Simulation summary

r2SCAN+rVV10 predicts that a surface Rh atom (bonded to 9 Rh, and to C of the adsorbate; 0.1 Å above the adsorbate-free surface's top heavy atom; one of 3 alike) beside the adsorbed product of the step NMe2* → NMe* + CH3* (earlier: NMe2 is adsorbed alone) on uncovered (111) face of rhodium (at a coverage of 1.01/nm²) (remark: the product may have lower forms) has a smallest bond length d(Rh–Rh) of 2.66 Å, a longest Rh–Rh bond length of 2.71 Å and a Rh–C bond length to the adsorbate of 2.28 Å.